Simulation summary

Formula	Symmetry	Method	Result
trigonal Pb₂S₃Sr	#164	HSE06	calculated smallest direct gap 1.787 eV
orthorhombic Ge₂ScY	#38	r²SCAN+SOC	density of states within about 0.2 eV of the Fermi level 0.475 states/eV per atom; mean Fermi velocity 4.764 10⁵ m/s